Li2YBiTe (lithium yttrium bismuth telluride) (No. 166)
functional: r²SCAN+D4
atomic volume: 27.5 Å3/atom

cubic SrF2 (Fm-3m), (110) surface
functional: DFT (r2SCAN)
surface energy: 0.59 J/m^2
experiment: SrF2 (fluorite, Fm-3m): surface energy 0.42 J/m² (controlled cleavage)

ScAlO3 (scandium aluminate) (No. 185)
functional: DFT (r2SCAN)
shear modulus of elasticity: 112 GPa
Young's modulus (Y): 283 GPa
experiment: ScAlO3 (perovskite, Pnma): shear modulus 140 GPa (isotropic aggregate value)

Li4Cu2SbAsS8 (P-4)
functional: DD-r²SCANH with spin-orbit coupling
theoretical E_g: 2.47 eV